At the transition-state theory on HSE06-D3(BJ)//r2SCAN+rVV10 level, the etch step *Al + *NH2 + HCl(g) + H2O(g) → *Al-Cl + H2O(g) + NH3(g) (HCl turning NH2 into NH3, with H2O as the proton's relay) on AlN (0001) face bearing NH3 on one in four first-layer Al atoms and NH2 on all the others (periodic surface cell, 1.00 nm² in area) (remark: not checked against measurements; the polar slab has an unscreened field) shows a log10 of the first-order rate constant in s⁻¹ for barrier crossing from an intermediate at 25 °C of -9.8, a log10 of the first-order rate constant in s⁻¹ for barrier crossing from an intermediate at 250 °C of 0.3 and a log10 of the first-order rate constant in s⁻¹ for barrier crossing from an intermediate at 600 °C of 5.7. According to transition-state theory on HSE06-D3(BJ)//r2SCAN+rVV10, the reaction SnH4(g) + H* → SnH3* + H2(g) (exchange with a surface group; the two bonds swap partners) at a surface Ge atom next to Si on Si(001) surface with a 2×1 surface unit cell and H termination (slab model with a 2.36 nm² lateral cell) (remark: not checked against measurements) has a log10(k/s⁻¹) from the adsorbed state at 800 °C of 3.8. At the transition-state theory on rev-vdW-DF2//r2SCAN+rVV10 level, the reaction SiH3* → SiH2* + H* (decomposition of an adsorbed fragment; the group's H moves to a surface C atom that is two bonds from its site) at two neighbouring top atoms (C-SiH3 and bare C) on otherwise hydrogen-covered 4H-SiC(000-1) (slab model with a 0.98 nm² lateral cell) (remark: r2SCAN+rVV10 missed its lab check on barriers) shows a log10[k(1100 °C)/s⁻¹] of 10.7, a log10[k(1350 °C)/s⁻¹] of 11.0 and a log10[k(1600 °C)/s⁻¹] of 11.3. At the transition-state theory on HSE06-D3(BJ)//r2SCAN+rVV10 level, the reaction GeCl2(g) → GeCl2* (addition to dangling bonds; the Ge atom bridges the two sites) at two bonded surface atoms (bare Si and bare Si) on otherwise H-covered Si(110) (1.25 nm² cell) (remark: r2SCAN+rVV10 missed its lab check on barriers; a barrierless path may exist; a lower path may exist) shows a log10(k/s⁻¹) from the adsorbed state at 400 °C of 11.5, a log10(k/s⁻¹) from the adsorbed state at 600 °C of 11.7, a log10(k/s⁻¹) from the adsorbed state at 800 °C of 11.8 and a log10(k/s⁻¹) from the adsorbed state at 1000 °C of 11.9. At the transition-state theory on HSE06-D3(BJ)//r2SCAN+rVV10 with a ωB97M-V cluster correction level, the etch step (*O)3Si(SH) + HF(g) + H2O(g) → (*O)2SiF(SH) + *OH + H2O(g) (HF breaking the Si-O back bond, with H2O as the proton's relay) on α-cristobalite SiO2(101) surface with 4.9 single silanols/nm² (simulation box with 1.63 nm² in-plane area) (remark: r2SCAN+rVV10 missed its lab check on barriers; the products lie above the transition state) shows a log10(k/s⁻¹) for barrier crossing from the adsorbed state at 25 °C of -11.6, a log10(k/s⁻¹) for barrier crossing from the adsorbed state at 250 °C of -1.1 and a log10(k/s⁻¹) for barrier crossing from the adsorbed state at 600 °C of 4.6. At the transition-state theory on rev-vdW-DF2//r2SCAN+rVV10 level, the reaction Cl* + H* → HCl(g) (recombinative desorption) at the two atoms of one dimer (Ge-Cl and Ge-H) on otherwise H-covered germanium(001)-2×1, strained by −1.5% in-plane (slab model with a 2.48 nm² lateral cell) (remark: r2SCAN+rVV10 missed its lab check on barriers; the products lie above the transition state) shows a log10[k(300 °C)/s⁻¹] of 0.5, a log10[k(400 °C)/s⁻¹] of 2.4 and a log10[k(500 °C)/s⁻¹] of 3.8. At the transition-state theory on rev-vdW-DF2//r2SCAN+rVV10 level, the reaction N-H* + HfCl4 → N-HfCl3* + HCl (first ligand exchange) on aminated monoclinic HfO2(001), with 3.8 bridging NH2 and 3.8 bridging OH per nm² (slab model with a 1.06 nm² lateral cell) (remark: r2SCAN+rVV10 missed its lab check on barriers; other bonds change too; the products lie above the transition state) shows a log10(k/s⁻¹) from the adsorbed state at 100 °C of -9.7, a log10(k/s⁻¹) from the adsorbed state at 200 °C of -4.9, a log10(k/s⁻¹) from the adsorbed state at 300 °C of -1.8 and a log10(k/s⁻¹) from the adsorbed state at 400 °C of 0.4. According to transition-state theory on ωB97M-V//r2SCAN+rVV10, the reaction SiHCl3(g) → SiHCl2* + Cl* (dissociative adsorption; SiHCl2 goes to the Ge atom and Cl to the Si atom) at the two atoms of one dimer (bare Si and bare Ge) on otherwise hydrogen-covered Si0.75Ge0.25(001)-(2×1) surface, epitaxially strained to the Si lattice parameter (−1.0%) (slab model with a 2.36 nm² lateral cell) (remark: r2SCAN+rVV10 missed its lab check on barriers; one random arrangement of the alloy) has a log10(k/s⁻¹) from the adsorbed state at 800 °C of 10.3 and a log10(k/s⁻¹) from the adsorbed state at 1000 °C of 10.5.